First-principles data

VO2 (Fm-3m) by r2SCAN+rVV10 => theoretical band gap E$_{g}$ 0.00 eV [observed: VO2 (phase not stated): band gap = 0.67 eV (semiconducting state, below transition)]
L12 Ir$_{3}$Hf by r2SCAN+rVV10 => theoretical band gap E$_{g}$ 0.00 eV